Simulation summary

rVV10 run on C7H5NO5 (P-1), -1.6% biaxial strain in the (100) plane finished: theoretical band gap = 2.32 eV
HSEsol run on lithium superoxide (LiO2) (P42/mnm) finished: theoretical band gap = 0.00 eV
N12-SX run on carbon dioxide (CO2) (Fm-3m) finished: theoretical band gap = 0.00 eV
DFT (LDA) run on CaCdOS (P63mc), +0.5% uniaxial strain along [0001] finished: theoretical band gap = 1.70 eV